Calculated properties

| Compound | System | Method | Remark | Result |
|---|---|---|---|---|
| amorphous InGaZnO₄ cooled from the melt at 3 K/ps | O atom (neighbours Ga at 1.93 Å (which has 5 O), Ga at 1.99 Å (5 O), In at 2.26 Å (6 O), In at 2.27 Å (6 O); 1.67 Å from the defect) at an O vacancy (charge +2; the missing O was bonded to 3 Ga; nearest metals Ga at 1.6 Å, Ga at 2.1 Å, Ga at 2.7 Å, Ga at 2.7 Å and In at 3.2 Å), 1 eV broadening, energy scale calibrated to ZnO's measured peak | r²SCAN with half a core hole | not checked against measurements; a learned potential made the glass; includes a lasting rearrangement of the glass | O K-edge XANES peak height (absolute cross section, peak 1 of 2) 1.26 Mb; X-ray absorption cross-section σ at the 2nd of 2 O K-edge peaks 1.06 Mb |
| amorphous mixed oxide of indium, gallium and zinc in the atomic proportions 2:3:1 | O atom (neighbours Zn at 1.96 Å (which has 4 O), In at 2.06 Å (5 O), In at 2.10 Å (5 O); 2.63 Å from the defect) at an O vacancy (charge 0; the missing O was bonded to 2 Ga and 1 Zn; nearest metals Ga at 1.5 Å, Zn at 1.8 Å, In at 2.5 Å, Ga at 3.0 Å and Zn at 3.2 Å), 1 eV broadening, energy scale calibrated to ZnO's measured peak | LAK with a full core hole on r²SCAN geometries | not checked against measurements; a learned potential made the glass | O K-edge XANES peak height (absolute cross section, peak 1 of 3) 0.86 Mb; X-ray absorption cross-section σ at the 2nd of 3 O K-edge peaks 0.69 Mb; absolute height of the 3rd of 3 oxygen K-edge absorption peaks 0.64 Mb |